Computed values

Calculations on NaBiHf2O6 (R3) with PBEsol yield an elastic Debye temperature of 398.4 K.
With HISS, we obtain for cubic perovskite strontium ferrate(IV) (#221) (+4.5% [001] uniaxial strain) a lowest optical phonon at the zone centre (negative if imaginary) of 148.1 cm⁻¹.